DFT results

Rh(hfac)(CO)2 adsorbed on Rh(111), hfac: hexafluoroacetylacetonate
functional: optB88-vdW//rev-vdW-DF2
remark: the same calculation in rev-vdW-DF2 missed its lab check on binding energies
Gibbs adsorption energy within the harmonic approximation at 200 °C and 10 Pa: -1.93 eV
Gibbs adsorption energy within the harmonic approximation at 300 °C and 10 Pa: -1.61 eV
Gibbs adsorption energy within the harmonic approximation at 400 °C and 10 Pa: -1.29 eV

fluorinated monoclinic ZrO2(-111), with 18.0 F per nm², etch step *ZrF5 + HCl(g) → *ZrF5-Cl + H (on 1 O) (HCl splitting its H-Cl bond), 1.33 nm² cell
functional: r²SCAN+rVV10
remark: the surface is metastable, as it has a lower form; so low a frequency is only rough
lower limit on the imaginary-mode frequency ν_i at the saddle point: 27 1/cm

interstitial H in non-crystalline In-Ga oxide of metal ratio In:Ga = 3:1, N = 180 atoms, sample 7
functional: HISS
remark: a learned potential made the glass; the activation energy is too high, to judge by measurements; the highest saddle's energy is only estimated
percolation barrier for migration, referenced to the deepest site, charge +1: 1.28 eV

rock-salt SnSb (Fm-3m), r2SCAN structure
functional: HSE06 hybrid DFT
remark: without dispersion, so weakly bound layers or chains may lie too far apart
average Fermi velocity: 16.4 ×10⁵ m/s

Au-Al compound AuAl2 (Fm-3m), Al antisite on the Au site (AlAu)
functional: PBEsol + dilute-defect thermodynamics
remark: not checked against measurements
apparent defect formation energy at 300 °C, stoichiometric composition: 1.31 eV
apparent activation energy of defect formation at 300 °C for a 0.2 at.% Al excess: 0.00 eV
apparent activation energy of defect formation at 300 °C for a 0.2 at.% Au excess: 2.67 eV

a-Si3N4 with 4.3 NH2/nm² and 4.3 NH/nm², reaction [C4H11O3Si]* + Ru(tmm)(CO)3 → [C4H11O3Si]Ru(tmm)(CO)2* + CO (Ru(tmm)(CO)3 = tricarbonyl(trimethylenemethane)ruthenium) at a full inhibitor layer of butyltrihydroxysilane (bound by Si(nBu)(OH)3 + NH2* → SiC4H11O3* + NH3; 3.4 per nm²), supercell area of 1.16 nm²
functional: HSE06-D3(BJ)//r²SCAN+rVV10
remark: not checked against measurements; its edge-sharing tetrahedra may be unusually reactive; one patch of a glass that a learned potential made; the slab has a lower form
E_TS relative to the separated reactants: 1.73 eV
reaction barrier from the adsorbed state: 2.26 eV
E(adsorbed products) − E(separated reactants): 1.34 eV
reaction energy between isolated reactants and isolated products: 1.41 eV

polar orthorhombic (Pca21) Hf0.5Zr0.5O2 with Ce on 6.25% of the cation sites, film orientation (111), biaxial strain -3%, one Hf15Zr15Ce2O64 SQS, switching path: uniform, via Pbcm, oxygen through the cation planes
functional: r2SCAN meta-GGA
remark: not checked against measurements
ΔE_sw (switching barrier): 131.2 meV per formula unit
energy difference between the reversed and initial states at fixed dopant positions: 9.6 meV per formula unit
spontaneous polarization P_s (half the switched charge along c): 67.6 μC cm⁻²

non-crystalline SiOCN with 11 atom % H (represented by Si40O40N18C10H14), reaction Si-O + H2 → Si-H + H-O of one molecule with one Si-O bond, attack at the Si of one SiO3N1 unit, 1.62 Å bond taken as typical, leaving O shared by 2 Si with a bridging angle of 120°
functional: r²SCAN+rVV10
remark: this method missed its lab check on reaction energies; the glass is a bond-switching model; the attacked bond doesn't fully break
ΔE_rxn (vs. free molecule + empty glass, negative = favourable): 1.68 eV

amorphous In-Ga-Zn-O (In:Ga:Zn = 2:2:1), O atom (bonded to 2 In and 1 Ga at 1.82 to 2.29 Å), pristine, quenched model 7
functional: r²SCAN with semicore states
remark: such values missed their lab check; a learned potential made the glass
¹⁷O quadrupolar coupling constant C_Q: -3.92 MHz

Cu (Fm-3m), freestanding 1.07-nm-thick (100)-oriented thin film, 6-layer slab
functional: RPBE on rescaled r²SCAN geometries
g(E_F), electronic density of states per atom at the Fermi level: 0.347 states/(eV atom)

*SiBr3 → *SiBr2 + *Br on t-MoSi2(112) (tetragonal phase, Si-terminated)
functional: harmonic transition-state theory on RPBE//rev-vdW-DF2
remark: the saddle has no imaginary mode on a rigid slab; the saddle is mainly another motion than the bond's breaking
log10 of the forward rate coefficient in s⁻¹ at 200 °C: 7.4
log10 of the forward rate coefficient in s⁻¹ at 300 °C: 8.2
log10 of the forward rate coefficient in s⁻¹ at 400 °C: 8.8
log10 of the reverse rate coefficient in s⁻¹ per surface site at 300 °C, for unit coverages of the reacting species: 5.8

amorphous In-Ga-Zn-O (In:Ga:Zn = 3:1:2), O atom (bonded to 3 In and 1 Zn at 2.00 to 2.24 Å), pristine, quenched model 4
functional: r2SCAN meta-GGA
remark: such values missed their lab check; a learned potential made the glass; the sign means little, as η is near 1
¹⁷O quadrupolar coupling constant C_Q: -2.63 MHz
electric-field-gradient (EFG) asymmetry η: 0.98

Be–Rb pair (neutral atoms, isolated), lowest electronic state identified
functional: scalar-relativistic r²SCAN
energy gap between the two lowest electronic configurations found at 2.6 Å: 0.10 eV
energy gap between the two lowest electronic configurations found at 2.8 Å: 0.11 eV
energy gap between the two lowest electronic configurations found at 3 Å: 0.29 eV

a free-standing (100) film of 8 cation layers cut from tetragonal (P42/nmc) Hf0.5Zr0.5O2, indexed on a 3.6 × 3.6 × 5.2 Å cell, Hf and Zr in alternate planes, with 2 H2O taken up on each face per 37 Å² cell
functional: r²SCAN+rVV10
remark: not checked against measurements
distance between cation planes 1 and 2, counting inward from the surface (average of top and bottom faces): 1.482 Å
distance between cation planes 2 and 3, counting inward from the surface (average of top and bottom faces): 2.008 Å
distance between cation planes 3 and 4, counting inward from the surface (average of top and bottom faces): 1.676 Å
distance between cation planes 4 and 5, counting inward from the surface (average of top and bottom faces): 1.892 Å

normal Hf-O bond near the interface of a-HfO2 on a-InGa3Zn2O8, 1.6 Å into the amorphous HfO2 from interface 2, total charge 0, reaction: Hf-O + HF → Hf-F + H-O
functional: HSE06 hybrid DFT
remark: one path at one site in one model; the start was held apart, and is no minimum; not checked against measurements
energy of the reaction-path starting point relative to the neutral site and HF at infinite separation: 0.93 eV

I–Re pair (neutral atoms, isolated), for the lowest-energy unrestricted determinant found
functional: scalar-relativistic r²SCAN
⟨S^2⟩ at 0.9 Å separation: 2.01
⟨S^2⟩ at 1 Å separation: 2.01
⟨S^2⟩ at 1.1 Å separation: 2.01
⟨S^2⟩ at 1.2 Å separation: 2.02
⟨S^2⟩ at 1.3 Å separation: 2.01
⟨S^2⟩ at 1.4 Å separation: 0.00

molybdenum silicide Mo5Si3 (I4/mcm), Mo_Si–V_Si defect complex
functional: RPBE + transition-state theory with r²SCAN vibrations
remark: the same calculation in r2SCAN missed its lab check on diffusion in compounds; a lower path may exist
lg D of the defect itself, ⊥ c, 300 °C, D in cm² s⁻¹: -34.8

adsorbed POF3 on Ru(0001)
functional: detailed balance with unit sticking on rev-vdW-DF2
remark: this method missed its lab check on binding energies; some starts fell apart, so it may be short-lived
log10 of the desorption rate constant in s⁻¹ at 200 °C: 6.8
log10 of the desorption rate constant in s⁻¹ at 300 °C: 8.4
log10 of the desorption rate constant in s⁻¹ at 400 °C: 9.5

an isolated pair of neutral Hf and Re atoms, lowest electronic state found, relative to the separate atoms
functional: scalar-relativistic ωB97M-V
remark: not checked against measurements
pair interaction energy at an interatomic distance of 0.45 Å: 7149.5 eV
pair interaction energy at an interatomic distance of 0.5 Å: 5024.3 eV
pair interaction energy at an interatomic distance of 0.6 Å: 2545.8 eV
pair interaction energy at an interatomic distance of 0.7 Å: 1364.7 eV
pair interaction energy at an interatomic distance of 0.8 Å: 767.4 eV
pair interaction energy at an interatomic distance of 0.9 Å: 442.5 eV

Ni2Si (Pnma), interstitial O
functional: DFT (PBEsol)
remark: not checked against measurements
formation energy relative to the most stable O site in the extreme Ni-rich limit, where a native defect has zero formation energy: 0.00 eV
formation energy relative to the most stable O site in the extreme Si-rich limit, where a native defect has zero formation energy: 0.87 eV
formation energy relative to the most stable O site, at the midpoint of the chemical potential range: 0.33 eV

(111)-oriented CaF2 surface, reaction Ca* + 2 F* + HCl(g) → Ca vacancy + CaFCl(g) + HF(g) at a top Ca atom (originally bonded to 7 F), cell area 1.52 nm²
functional: rev-vdW-DF2//r²SCAN+rVV10
remark: r2SCAN+rVV10 missed its lab check on which materials etch
overall reaction energy per atom removed: 5.75 eV

wurtzite GaN (P63mc), interstitial Rh, in its lowest form at each charge
functional: r2SCAN meta-GGA
remark: not checked against measurements
relaxation volume at charge -1, Fermi level at the top of the valence band: 22.1 Å³
V_rel (q = -1, E_F = CBM): 16.4 Å³
change in formation energy per unit tensile biaxial strain in the (001) plane for charge state -1 with the Fermi level at the valence band maximum: -429 meV/%
strain derivative of the defect formation energy for uniaxial stress along [100] (tensile strain positive), charge state -1, E_F at the VBM, minimum over defect orientations: -179 meV/%
maximum strain derivative of the defect formation energy over orientations, uniaxial tension along [100], charge state -1, Fermi level at the VBM: -77 meV/%

bare W(110), MoOF4 adsorbed on a full inhibitor layer of (dimethylamino)trimethylsilane (bound by SiMe3(NMe2) → SiC5H14N* + ½ H2; 2.0 per nm²), 1.48 nm² cell, gas at 10 Pa
functional: transition-state theory on rev-vdW-DF2//r²SCAN+rVV10
remark: not checked against measurements; with estimated vibrations
log10(θ) at adsorption-desorption equilibrium for the intact molecule, 400 °C, reactions ignored: -4.1

gaseous WI, name: tungsten monoiodide
functional: ωB97M-V//ωB97X-D3(BJ)
remark: not checked against measurements; includes a large, rough spin-orbit shift; a ground state's spin is unsure
EA_ad: 1.81 eV

layered hexagonal (held flat) AlN with In on 8.33% of the cation sites, with the dopants filling adjacent basal planes in turn, stress-free, Al44In4N48 cell
functional: DFT (PBEsol)
remark: not checked against measurements
a lattice parameter: 3.337 Å
lattice constant c: 4.239 Å

amorphous In-Ga-Zn-O (In:Ga:Zn = 1:3:2), O atom (bonded to 2 Ga and 1 Zn; 2.75 Å from the defect) at interstitial H (charge -1; as H on metal; nearest metals In at 1.8 Å, Ga at 2.7 Å, Ga at 2.7 Å, Zn at 2.8 Å and Zn at 2.9 Å)
functional: r2SCAN meta-GGA
remark: not checked against measurements; a learned potential made the glass; usually not the lowest form at this charge; without the cell's charged background, about 0.2 eV higher per unit of positive charge; with the core hole its sign may differ
initial-state O 1s core-level binding energy shift relative to the O average in the defect-free film: 0.32 eV
ΔE_B(O 1s, initial state) with respect to the same site in the defect-free cell: -0.13 eV

gas-phase reaction Ag(NMe2) → AgH + MeN=CH2
functional: ωB97M-V//PBE0-D3(BJ)
remark: not checked against measurements
ΔH_rxn at 298 K: 28.1 kJ mol⁻¹
ΔG (298 K, 1 bar): -14 kJ mol⁻¹
ΔG (500 K, 1 bar): -43 kJ mol⁻¹
ΔG (700 K, 1 bar): -72 kJ mol⁻¹

Ti(NH2)Cl* fragmentation step giving TiCl* + NH2* on a TiN(100) slab with an N/Ti mixed termination
functional: harmonic transition-state theory on r²SCAN+rVV10//rev-vdW-DF2
remark: the same calculation in rev-vdW-DF2 missed its lab check on barriers
log10 of the forward rate coefficient in s⁻¹ at 200 °C: -8.0
log10 of the forward rate coefficient in s⁻¹ at 300 °C: -4.4
log10 of the forward rate coefficient in s⁻¹ at 400 °C: -1.8
log10 of the reverse rate coefficient in s⁻¹ per surface site at 300 °C, for unit coverages of the reacting species: 10.8

the reaction H2O* + O* → 2 OH* on Al/Ni-terminated NiAl(110)
functional: rev-vdW-DF2
remark: not checked against measurements
surface reaction energy ΔE, each adsorbate in its own cell: -0.11 eV

gas-phase dissociative electron attachment e⁻ + SiMe3I → SiMe2I⁻ + CH3
functional: r²SCAN-D4//ωB97X-D3(BJ)
remark: not checked against measurements
reaction threshold energy from thermochemistry at 0 K: 1.94 eV

amorphous indium zinc oxide with an atomic In:Zn ratio of 1:5, Zn atom (bonded to 4 O at 1.94 to 2.06 Å) (the higher in coupling of 2 such), pristine, quenched model 2
functional: LAK on r²SCAN geometries
remark: such values missed their lab check; a learned potential made the glass
⁶⁷Zn quadrupole coupling constant (C_Q): 19.8 MHz

the gas-phase reaction Ge(SiH3)4 → Ge(SiH3)3 + SiH3
functional: CCSD(T)//PBE0-D3(BJ)
reaction enthalpy for bond cleavage at 298 K: 291.2 kJ mol⁻¹